First-principles data

Task: estimate the SevenNet-l3i5 (machine-learned potential) result for ordered Mg₀.₄Hg₀.₂Zn₀.₄Te (R3m, No. 160) (R3m ordering, 12% unlike pairs).
Answer: energy relative to the R3m order with 0% unlike pairs 0.094 meV/atom

Q: What does MACE-MPA-0 (machine-learned potential) give for TaTiZr₂Si₈ (P2, No. 3)?
A: The lowest optical phonon at the zone centre (negative if imaginary) is 101.7 cm⁻¹.

Task: estimate the SevenNet-l3i5 (machine-learned potential) result for ordered In₀.₅Ga₀.₂₅Al₀.₂₅Sb (P4̄m2, No. 115).
Answer: formation energy -0.13 eV per atom

Q: What does PBE give for CrNbN₂ (P6̄m2, No. 187)?
A: The density is 7.422 g/cm³, the mean distance to the nearest neighbour is 2.114 Å, the lattice constant a is 2.861 Å, the lattice constant c is 5.457 Å and the mean distance from the Cr site to its 6 nearest neighbours is 2.084 Å.

Q: What does PBE give for ThCr2Si2-type Ru₂BaAs₂?
A: The density of states within about 0.2 eV of the Fermi level is 0.372 states/eV per atom.

Task: estimate the PBEsol result for ordered Cd₀.₁Zn₀.₉ (Amm2, No. 38) (at 2.5 GPa).
Answer: volume 14.3 Å³ per atom

Task: estimate the PBE result for Pb2AsTaS6 (C2/m) (remark: doubtful).
Answer: mean electron effective mass 0.14 electron masses

Q: What does PBE give for ordered GaP₀.₂₅As₀.₇₅ (R3m, No. 160)?
A: The lattice constant a is 4.021 Å, the lattice constant c is 39.39 Å, the density is 4.827 g/cm³ and the mean distance to the nearest neighbour is 2.446 Å.